Computed values

Q: What does r2SCAN+rVV10 give for the band of the Si-O stretch of OH bonded to Si (the lower in wavenumber of 2 such; 3 modes per cell) at the reacting site before the step O-H* + HfCl4 → O-HfCl3* + HCl on α-quartz SiO2(10-10) with 7.6 vicinal silanols per nm² (1.3 nm² cell) (remark: such values missed their lab check in r2SCAN+rVV10)?
A: The harmonic wavenumber (intensity-weighted mean) is 906 cm-1 and the harmonic wavenumber with D in place of H is 901 cm-1.